{"compound": "trigonal Cs2NaFeI6", "space_group": "No. 164", "method": "LAK", "remark": "doubtful: it includes the strain energy of another functional's geometry", "ΔE_f [eV per atom]": -1.3}
{"compound": "rhombohedral Sc4SeS2", "space_group": "No. 166", "method": "GGA-PBEsol", "ΔE_f [eV per atom]": -1.6}
{"compound": "triclinic IFCl2", "space_group": "No. 2", "method": "rVV10", "ΔE_f [eV per atom]": -0.8}
{"compound": "tetragonal Ta4Ru5Al", "space_group": "No. 123", "method": "rSCAN", "remark": "doubtful: it includes the strain energy of another functional's geometry", "ΔE_f [eV per atom]": -0.5}
{"compound": "tetragonal CoNiAl", "space_group": "No. 107", "method": "LDA", "remark": "doubtful: it includes the strain energy of another functional's geometry", "ΔE_f [eV per atom]": -0.3}
{"compound": "monoclinic CoPt2PdSi4", "space_group": "No. 6", "method": "r²SCAN", "ΔE_f [eV per atom]": -0.6}
{"compound": "FeRhCu", "space_group": "P4/nmm", "method": "SCAN+rVV10", "remark": "doubtful: it includes the strain energy of another functional's geometry", "ΔE_f [eV per atom]": 0.0}
{"compound": "cubic Ba2AlBiO6", "space_group": "No. 225", "method": "OFR2", "ΔE_f [eV per atom]": -2.3}